Computed values

formula; symmetry; theory; remark; largest local spin magnetic moment μ_spin [μ_B]
Mg3FeAl9As5; P-62m; PBE; -; 0.000
NbO6Sn2Ti; P4/mmm; revTPSS; doubtful; 0.255
LaSe4V; P2/m; HSE06; -; 1.722
BaFe3NiC; P6/mmm; PBE; -; 2.010